First-principles data

At the ωB97M-V//r2SCAN+rVV10 level, the etch step (*Si)GeF3 + HF(g) → *SiH + GeF4(g) (HF breaking the last Ge-Si back bond; once the site has reacted with 2 F2; Ge in place of the reacting Si atom) on Si(100)-(2×1) passivated with one F per dimer atom (two per dimer) (in-plane supercell area: 1.18 nm2) (remark: not checked against measurements) shows an adsorption energy before reaction (negative if bound) of -0.37 eV, a reaction energy (from the separated reactants to the separated products) of 0.14 eV, a reaction energy (from the separated reactants to the adsorbed products, before desorption) of -0.37 eV and a desorption energy of the gaseous product of 0.50 eV. According to PBEsol on HSE06 geometries, a Si dangling bond (backed by three Si) (charge 0; spin moment 1 μB; 0.8 Å into the Si from the Si/SiO2 interface at the channel's upper face; nearest its centre are Si at 0.0 Å, Si at 2.3 Å and Si at 2.3 Å) in a stack of HfO2/SiO2 on Si(001) (model 2) (remark: atoms' shifts narrowly missed their lab check; one small model of the interface) has an initial-state Si 2p binding-energy shift caused by the defect (mean over 4 atoms 3.9 Å from the defect's centre) of 0.00 eV, an initial-state Si 2p binding-energy shift caused by the defect (one atom 4.0 Å from the defect's centre) of 0.02 eV, an initial-state Si 2p binding-energy shift caused by the defect (one atom 4.1 Å from the defect's centre) of 0.01 eV, an initial-state O 1s binding-energy shift caused by the defect (one atom 4.1 Å from the defect's centre) of 0.01 eV, an initial-state Si 2p binding-energy shift caused by the defect (one atom 4.2 Å from the defect's centre) of -0.01 eV and an initial-state O 1s binding-energy shift caused by the defect (one atom 4.4 Å from the defect's centre) of -0.01 eV. According to r2SCAN+rVV10, the reaction Hf-O + H2O → Hf-OH + H-O of one molecule with one Hf-O bond in non-crystalline HfO₂ (one site selected for a low-lying transition state and product, d(Hf–O) = 1.92 Å, ∠Hf–O–Hf = 113°, attacked Hf with 7 O neighbors, leaving O with 2 Hf) (remark: a learned potential made the glass; other bonds change too) has a zero-point correction to the energy of the molecule beside the bond before it reacts (relative to the free gas and the empty glass) of 0.12 eV. At the RPBE//rev-vdW-DF2 level, W(CH₃)₅(ads) → W(CH₃)₄(ads) + CH₃(ads) on Si-terminated t-WSi₂(112) (remark: this method puts whole depositions too far uphill) shows a reaction energy (each species adsorbed separately) of -2.34 eV. According to ωB97M-V//ωB97X-D3(BJ), gaseous OsO2Cl2 (name: dichlorodioxoosmium) (remark: not checked against measurements) has a vertical ionization energy of 10.23 eV, an adiabatic ionization energy of 9.90 eV, a vertical electron affinity of 2.51 eV and an adiabatic electron affinity of 2.94 eV. At the transition-state theory on optB88-vdW//r2SCAN+rVV10 (no better than guessing on published processes) level, the initial uptake of (2,4-dimethylpentadienyl)(ethylcyclopentadienyl)ruthenium after the inhibitor (dimethylamino)trimethylsilane (100 Pa; a layer with a one-molecule gap in each cell wherever it stays, which leaves SiOCH with none) on uncovered Cu(111) compared with a SiOCH surrogate, methylated amorphous SiO₂ carrying 2.8 Si-bound CH₃ and 1.4 OH per nm² (P_prec = 10 Pa) (remark: r2SCAN+rVV10 missed its lab check on sticking probabilities; first steps on ideal surfaces, not a film's selectivity; one patch of a glass that a learned potential made; the limits are for a further step that takes 1 s or no time; the slab may have a lower form; this approach missed its lab check on selectivity; uptake on Cu(111) may be too high; uptake on SiOCH may be too low) shows a lower limit of log10 of the uptake rate on Cu(111) over that on SiOCH (150 °C) of 1.7 and a upper limit of log10 of the uptake rate on Cu(111) over that on SiOCH (150 °C) of 3.2. According to HSE, the germanium–vacancy pair moving on the aluminum sublattice in alpha-Al₂O₃ (path: the lowest for long-range travel within one plane, charge -2) (remark: a rival form or path lies close; not checked against measurements) has a lowest principal value of the saddle's elastic dipole less the ground state's orientation average (positive if it expands the crystal) of -10.8 eV, a middle principal value of the saddle's elastic dipole less the ground state's orientation average (positive if it expands the crystal) of -0.4 eV and a highest principal value of the saddle's elastic dipole less the ground state's orientation average (positive if it expands the crystal) of 19.5 eV. At the r2SCAN+rVV10 level, Cl adatom defect on a suspended 1T-PtSe₂ monolayer (remark: such values missed their lab check) shows a transition level above valence band (+1/0) of 0.34 eV, a transition level below conduction band (+1/0) of 1.23 eV, a transition level relative to the vacuum level (+1/0) of -5.61 eV, a transition level above valence band (0/-1) of 0.91 eV, a transition level below conduction band (0/-1) of 0.67 eV and a transition level relative to the vacuum level (0/-1) of -5.04 eV.